Computed values

Cu₂ZnGeTeS₃ in No. 1, temperature: 300 by r2SCAN => lattice thermal conductivity κ_L in the c direction at 300 K from the phonon BTE with the r2SCAN functional 6.61 W/m-K